Compound & Case & Theory & Cu-S internuclear distance [Å] \\
\hline
gaseous CuS & name: copper monosulfide & ωB97X-D3(BJ) & 2.092 \\